We ran ωB97M-V/SMD//B3LYP-D4 on the second transition state in the aqueous cleavage of the Si-N bond of Si(OSiH3)(NH2)2-NHSiH3 (a cluster model of silicon oxynitride) by acid hydrolysis with H3O⁺ (3 further explicit waters, etchant at 1 mol/L, associative path; at this point: H transfer) and found that its Wiberg bond index of the Si–N bond to the leaving group is 0.78, its net atomic charge of the silicon centre from intrinsic atomic orbitals is 1.76 e and its IAO atomic charge on the departing N atom is -1.18 e.
When tetragonal (P42/nmc) Hf0.5Zr0.5O2 with Si on 6.25% of the cation sites (clamped to the polar phase's (111) plane at 0% biaxial strain, in its own lowest orientation, one quasi-random Hf15Zr15Si2O64 cell) is calculated with r2SCAN+rVV10 (remark: the tetragonal cell is distorted, and is tetragonal only on average), the mass density ρ is 7.939 g/cm3 and the effective IR-active phonon frequency is 239 cm-1.
We ran B2GP-PLYP-D3(BJ)//ωB97X-D3(BJ) on the gas-phase ion-pair formation e⁻ + TiCl3(NHtBu) → TiCl2(NHtBu)⁺ (rearranged) + Cl⁻ + e⁻ (remark: not checked against measurements) and found that its 0 K thermochemical threshold energy is 7.96 eV.
When Ru substituted at the Ni position in non-crystalline Ni₅₀Ta₅₀ (sample mean, one value per site) is calculated with PBEsol on r2SCAN geometries (remark: not checked against measurements; a learned potential made the glass; only 2 sites gave a value; sites were chosen for an easy hop of the host's atom), the vacancy binding energy, Eb, with a neighbouring Ni vacancy (positive if attractive) is 0.24 eV and the ΔE‡ for the hop into a neighboring Ni vacancy is 1.38 eV.
When an O atom (bonded to 2 In, 1 Ga and 1 Zn; 3.38 Å from the defect) at interstitial H (charge -1; as a hydroxyl; nearest metals Zn at 2.5 Å, Ga at 2.5 Å, Ga at 2.6 Å, Ga at 2.8 Å and Ga at 3.2 Å) in non-crystalline In–Ga–Zn oxide with [In]:[Ga]:[Zn] = 2:3:1 is calculated with LAK on r2SCAN geometries (remark: such values missed their lab check; a learned potential made the glass; metals trap two of the electrons, and in HSE06 such forms are almost never as stable as charge +1), the oxygen-17 quadrupolar coupling C_Q is -2.34 MHz.
When the gas-phase dissociative electron attachment e⁻ + SnCl(NMe2)2 → Sn(NMe2)2⁻ + Cl is calculated with r2SCAN-D4//ωB97X-D3(BJ) (remark: not checked against measurements), the 0 K thermochemical threshold energy is 2.00 eV.
When wurtzite GaN with Be on 12.5% of the cation sites and Si on 12.5% of the cation sites (stress-free, one quasi-random Ga36Be6Si6N48 cell, single domain) is calculated with HSE06 (remark: not checked against measurements), the stiffness matrix element C11 is 380 GPa, the stiffness matrix element C12 is 130 GPa, the stiffness matrix element C13 is 96 GPa, the stiffness matrix element C33 is 392 GPa and the stiffness matrix element C44 is 107 GPa.
When anatase TiO2 with 1 Sr for Ti and 1 O vacancy in 12 formula units (lowest arrangement found, stress-free, space group P1) is calculated with HSE06 on r2SCAN+rVV10 geometries (remark: not checked against measurements; the anatase cell is partly reconstructed), the calculated electronic band gap is 4.3 eV.
We ran B2GP-PLYP-D3(BJ)//ωB97X-D3(BJ) on the gas-phase dissociative electron attachment e⁻ + InCl2(NEtMe) → InCl(NEtMe) + Cl⁻ (remark: not checked against measurements) and found that its 0 K thermochemical threshold energy is 0.12 eV.
When gaseous Zr(MeCp)Me (name: methyl(methylcyclopentadienyl)zirconium) is calculated with PBE0-D3(BJ)//ωB97X-D3(BJ) (remark: the singlet is spin-contaminated, so the true gap is probably about twice this), the singlet energy relative to the triplet (without ZPE) is 0.14 eV.
We ran HSE06 on r2SCAN geometries on an O atom (bonded to 3 In and 1 Zn; 3.82 Å from the defect) at interstitial H (charge -1; as a hydroxyl; nearest metals Ga at 2.4 Å, Zn at 2.5 Å, Ga at 2.8 Å, Ga at 2.9 Å and In at 3.0 Å) in non-crystalline In–Ga–Zn oxide with [In]:[Ga]:[Zn] = 4:2:3 (remark: such values missed their lab check; a learned potential made the glass; it may ionize in a larger cell; metals trap two of the electrons, and in HSE06 such forms are almost never as stable as charge +1; includes a lasting rearrangement of the glass) and found that its oxygen-17 quadrupolar coupling C_Q is -1.92 MHz.
When the Σ3 (111)[1-10] symmetric tilt grain boundary in rock-salt TiC is calculated with PBEsol (remark: not checked against measurements), the γGB is 0.905 J m⁻².
When an O atom (bonded to 2 In and 1 Ga; to 2 In, 1 Ga and 1 Zn without the defect; 3.08 Å from the defect) at interstitial H (charge +1; as a hydroxyl; nearest metals In at 2.4 Å, In at 2.6 Å, Ga at 2.9 Å, Ga at 3.0 Å and Zn at 3.2 Å) in reduced-density amorphous InGaZnO₄ (ρ = 5.24 g cm⁻³) is calculated with LAK on r2SCAN geometries (remark: such values missed their lab check; a learned potential made the glass), the oxygen-17 quadrupolar coupling C_Q is 2.41 MHz.
We ran r2SCAN with HSE06 band edges on substitutional S in diamond cubic Si (Fd-3m, No. 227) and found that its ZPL (e⁻ capture at q = +2) is 0.73 eV.
We ran r2SCAN+rVV10 on the reaction C3H9OSi* + H* → C3H10OSi at a full inhibitor layer of (dimethylamino)trimethylsilane (bound by SiMe3(NMe2) + H* → SiC3H9* + C2H7N; 3.0 per nm²) on m-ZrO₂(-111) hydroxylated with 4.5 bridging OH nm⁻² (in-plane cell area 1.33 nm²) (remark: this method missed its lab check on layers' densities and losses) and found that its kinetic barrier is 0.60 eV, its E_rxn, adsorbed final state is 0.59 eV, its reaction energy including product desorption is 2.00 eV and its desorption energy of the gaseous by-product is 1.41 eV.
We ran r2SCAN molecular dynamics on one impact of a neutral 6.8 eV Xe atom on adsorbate-free Pt(111) (angle to normal: 30°, impact parameters: 1.38 Å and 1.69 Å (two top-layer Pt atoms), slab temperature: 0 K, depth origin: topmost host atom, positive downward) (remark: one trajectory, not a mean) and found that its distance from the impinging particle to its closest neighbor after 1.3 fs of simulation time is 4.46 Å, its distance from the impinging particle to its closest neighbor after 24 fs of simulation time is 3.91 Å, its distance from the impinging particle to its closest neighbor after 44.4 fs of simulation time is 3.48 Å, its distance from the impinging particle to its closest neighbor after 65 fs of simulation time is 3.08 Å, its distance from the impinging particle to its closest neighbor after 86.4 fs of simulation time is 2.56 Å and its distance from the impinging particle to its closest neighbor after 112.7 fs of simulation time is 2.22 Å.
We ran PBEsol at r2SCAN's lattice on a Sr atom occupying a Hf lattice site complexed with a N atom occupying an O lattice site in baddeleyite-type HfO₂ (charge state +3, 3-fold coordinated O site, C1 symmetry) and found that its average distance between the defect N atom and 2 neighboring O atoms is 1.273 Å.
We ran ωB97M-V/SMD//B3LYP-D4 on the aqueous cleavage of the Sn-O bond of Sn(OH)3-OZn(OH)(H2O)2 (a cluster model of an oxide of In, Ga, Zn or Sn, such as IGZO or ITO) by HCl (reactants plus 3 explicit H2O, preformed etchant complex conc. 1 M, incoming group attaches to the metal first) (remark: this method missed its lab check; the change with temperature is unreliable; the metal has fewer neighbors than in many solids, so may react far more easily than its film; the metal may hold too few waters; ωB97M-V's barriers on metals are below measured ones; forms with a further bridge, which can be much lower, were left out) and found that its ΔG‡(80 °C, largest rise from reactants or any earlier minimum) is 63.9 kJ mol⁻¹ and its log₁₀(k_TST/s⁻¹) per bond (80 °C, [preassociated etchant] = 1 M) is 3.4.
We ran r2SCAN+rVV10 on a bilayer of GaSe-type Ga2SSe (Se-Ga-Ga-S from the bottom) on H-MoTe2 in AbA CbbC stacking (bottom-up stacking notation, uppercase anions, strained into a commensurate 1×1 cell) (remark: not checked against measurements) and found that its energy relative to AbA BaaB stacking is 15.59 meV per unit cell, its d_int (distance between the layers' facing atomic planes) is 3.522 Å, its electrostatic potential of the top vacuum region relative to the bottom one is -153.1 mV, its interlayer shear mode frequency in the rigid-layer approximation is 11.1 cm-1, its layer-breathing mode (LBM) frequency for rigid layers is 23.3 cm-1 and its areal density of electrons transferred from the bottom to the top layer is -1.37 ×10¹² cm⁻².
We ran B3LYP-D4/C-PCM with 12 explicit outer waters on [CrO(O₂)₂(H₂O)] dissolved in water (roughly pentagonal pyramidal, singlet, ligand bound by 4 O; ligand, in any protonation state: peroxide) and found that its ⟨r(Cr–O_lig)⟩ is 1.819 Å, its mean Cr–oxo bond distance is 1.540 Å, its average Cr–O distance to the coordinated water molecules is 1.984 Å, its number of hydrogen bonds donated to outer-sphere water molecules is 2 and its count of accepted hydrogen bonds from outer-sphere water is 1.
When cubic Al (Fm-3m, No. 225) (stretched along [100] with all other stress components relaxed to a constant 4 GPa hydrostatic pressure, stress and strain in excess of their hydrostatic values) is calculated with r²SCAN (remark: past the first instability in r2SCAN), the shortest Al–Al bond length at peak stress among bonds present in the unstrained crystal is 2.65 Å and the largest separation of initially neighboring aluminum atoms at the highest stress reached is 3.25 Å.
We ran optB86b-vdW on a bilayer of H-MoSTe (S-Mo-Te from the bottom) on WSe2 in AbA CbC stacking (sites lettered from the bottom, anions in capitals, strained to a common lattice) (remark: not checked against measurements) and found that its valence band edge referenced to the upper vacuum level is -3.853 eV and its vacuum-aligned CBM (top-side vacuum reference) is -3.477 eV.
When the gas-phase dissociation MoBr2(CO)3⁺ → MoBr2(CO)2⁺ + CO is calculated with ωB97M-V//ωB97X-D3(BJ) (remark: not checked against measurements; far from the other functionals), the reaction energy for dissociation at 0 K is 1.07 eV.
When the reaction Mo(Cp)* → Mo(cyclo[CCHCHCHCH])* + H* on Mo/N-terminated β-Mo2N(001) is calculated with optB88-vdW//rev-vdW-DF2 (remark: this method puts whole depositions too far uphill), the reaction energy relative to isolated adsorbed species, without coadsorbate interactions is 0.16 eV.